First-principles data

[GGA-PBEsol] Bi6TeO12 (R-3), Zr substituting for Bi, 1 in 12: net spin moment of the cell = 1 μB, largest spin moment on one atom = 0.135 μB
[r²SCAN] Ga5Al3AsSb7 (Pmm2, #25), point defect V_{Ga}^× (site 2 of 3), 32-atom supercell, elemental reference states (remark: doubtful): formation energy = 2.3 eV
[GGA-PBEsol] Pd2AsTe (P-6m2), (11-20) surface, 9.9 Å film: surface energy = 0.7 J/m2
[HSEsol] HgP2 (mercury phosphide) (P43212, #96), (0 0 1) slab, 9.8 Å thick film: theoretical band gap = 1.9 eV
[r2SCAN+D3(BJ)-ATM+SOC] SnZnS2 (tin zinc sulfide) (Cm, #8), ultrathin sheet, 2-layer slab (remark: doubtful): electron affinity = 4.1 eV
[GGA-PBEsol] Zr3InC (zirconium indium carbide) (Cmcm, #63), point defect Sn_{In}, 1 in every 6 substituted: density of states within about 0.4 eV of the Fermi level = 0.666 states/eV per atom
[SevenNet-0+D3(BJ) (machine-learned potential)] Ga3AlP3As (Pmm2), neutral As vacancy, 32-atom cell, from the pure elements: formation energy = 2.9 eV
[MS-B86bl] Y8C3NSe4 (R-3m, #166), point defect Te_{Se} (site 1 of 2), 1 in every 8 substituted (remark: doubtful: it includes the strain energy of another functional's geometry): substitution energy = 1.4 eV
[HISS] Ba5Ag (P4/mmm): density of states within about 0.2 eV of the Fermi level = 1.112 states/eV per atom
[HSE] ordered InP0.5As0.5 (P3m1, #156), point defect In_{As}^×, 36-atom supercell, elemental reference states (remark: doubtful: it includes the strain energy of another functional's geometry): formation energy = 0.1 eV
[MS-PBEl] In4Ga4Se7Te (P1, #1), point defect V_{Ga}^× (site 2 of 4), 32-atom simulation cell: net spin moment of the cell = 1.001 μB, largest spin moment on one atom = 0.117 μB
[HISS] Ta6VMo5C2N6 (Cm, #8), two dopants in close proximity: density of states within about 0.4 eV of the Fermi level = 0.315 states/eV per atom
[OFR2] PdPb2 (I4/mcm): formation energy = -0.2 eV/atom
[EV93] Ba2CuZnO4 (barium copper zinc oxide) (P4/mmm, #123), point defect H_{i}^×, 32-atom simulation cell: density of states within about 0.4 eV of the Fermi level = 0.183 states/eV per atom
[HSE] Hg2As3Br (C2/c), Zn substituting for Hg, 1 in 12: theoretical widest gap near the Fermi level = 1.471 eV, theoretical gap between filled and empty levels = 1.471 eV
[MVS] CrPd4 (I4/m), (110) surface, 12.9 Å film (remark: not the ground state): theoretical band gap = 0.0 eV